First-principles data

Calculations on monoclinic TaBiCa₂O₆ (space group No. 11) with r2SCAN yield an electron density of states mass of 0.83 m_e, an effective density of conduction states at 300 K of 1.9e+19 per cm³, a distance to the next conduction band of 0.10 eV, a hole mass of 0.62 m_e, a hole density of states mass of 0.67 m_e and an effective density of valence states at 300 K of 1.4e+19 per cm³.